With r²SCAN+rVV10, we obtain for Cu2SnO5 (space group P2/c) a ρ_calc of 5.59 g/cc, an energy relative to competing phases of 324 meV atom⁻¹ and an E_coh of 4.07 eV per atom.
With r²SCAN, we obtain for α-PbO2-type germanium oxide a ρ_calc of 6.35 g/cc, an energy relative to competing phases of 36 meV atom⁻¹ and an E_coh of 4.97 eV per atom. In the lab, GeO2 (phase not stated) shows a cohesive energy of 340.9 kcal/mol, or 4.928 eV per atom (atomization energy per formula unit). In the lab, GeO2 (tetragonal, P42/mnm) shows a density of 6.24 g/cm³.
With r²SCAN+rVV10, we obtain for SnGeO4 (space group #88) a ρ_calc of 6.69 g/cc, an energy relative to competing phases of 34 meV atom⁻¹ and an E_coh of 5.05 eV per atom.
With r²SCAN+U, we obtain for MgGe2O5 (space group #2) (NSP calculation) a ρ_calc of 5.11 g/cc.
Calculations on Pa2AlC2 (space group Cmcm) with r²SCAN yield a ρ_calc of 10.13 g/cc, an energy relative to competing phases of 98 meV atom⁻¹, an E_coh of 6.72 eV per atom and a total DOS at the Fermi energy of 0.57 per eV per atom.
Calculations on BaW2O7 (space group #14) with r²SCAN yield a ρ_calc of 7.46 g/cc, an energy relative to competing phases of 35 meV atom⁻¹ and an E_coh of 6.40 eV per atom.
With r²SCAN, we obtain for Mn4Co3Ge (space group #187) a ρ_calc of 7.58 g/cc, an energy relative to competing phases of 236 meV atom⁻¹, an E_coh of 3.88 eV per atom and a total DOS at the Fermi energy of 0.49 per eV per atom.
With r²SCAN, we obtain for manganese diphosphide (space group #58) a ρ_calc of 4.77 g/cc, an energy relative to competing phases of 46 meV atom⁻¹, an E_coh of 3.73 eV per atom and a total DOS at the Fermi energy of 0.31 per eV per atom.
With r²SCAN, we obtain for HfMo3O6 (space group C2/m) a ρ_calc of 7.62 g/cc, an energy relative to competing phases of 159 meV atom⁻¹ and an E_coh of 6.28 eV per atom.
Calculations on GeV2O6 (space group #136) with r²SCAN+U yield a ρ_calc of 5.18 g/cc and an energy relative to competing phases of 2 meV atom⁻¹.
With r²SCAN+rVV10, we obtain for Sb3Te5 (space group #12) a ρ_calc of 6.31 g/cc, an energy relative to competing phases of 14 meV atom⁻¹, an E_coh of 2.72 eV per atom and a total DOS at the Fermi energy of 0.00 per eV per atom.
Calculations on potassium silicofluoride (space group #225) with r²SCAN+rVV10 yield a ρ_calc of 2.94 g/cc, an energy relative to competing phases of 5 meV atom⁻¹ and an E_coh of 4.77 eV per atom. Experiment gives it a density of 2.668 g/cm³ (hieratite, calculated from unit cell, X-ray).
With r²SCAN+U+rVV10, we obtain for TiCF7 (space group #139) a ρ_calc of 2.91 g/cc and an energy relative to competing phases of 212 meV atom⁻¹.
Calculations on HgGe2Bi2 (space group #11) with r²SCAN+rVV10 yield a ρ_calc of 8.94 g/cc, an energy relative to competing phases of 53 meV atom⁻¹, an E_coh of 2.74 eV per atom and a total DOS at the Fermi energy of 0.21 per eV per atom.
Calculations on Mg3ZrO5 (space group Pca21) with r²SCAN yield a ρ_calc of 4.28 g/cc, an energy relative to competing phases of 52 meV atom⁻¹ and an E_coh of 5.96 eV per atom.
With r²SCAN, we obtain for gallium(II) oxide (space group #194) (NSP calculation) a ρ_calc of 5.47 g/cc and an E_coh of 4.45 eV per atom.